Task: estimate the DFT-r2SCAN result for cubic RuFeTiGe (F-43m).
Answer: rate of change of the band gap with pressure 1.9 meV/GPa, theoretical hydrostatic deformation potential of the gap (dE_g/dlnV) -0.46 eV, theoretical aV (lowest direct gap) -0.57 eV and bulk modulus (K) 237 GPa

Task: estimate the r2SCAN+rVV10 result for C2H3N3O4SZn (P-1).
Answer: bulk modulus B 29 GPa

Q: What does DFT-r2SCAN give for monoclinic PdMgLa2O6 (P21/c)?
A: The magnitude of CQ(Mg) is 0.390 MHz and the highest Mg NQR frequency is 0.105 MHz.

Q: What does DFT-HSE06 give for orthorhombic AgRbCsF4 (Cmcm)?
A: The theoretical smallest direct gap is 0.24 eV.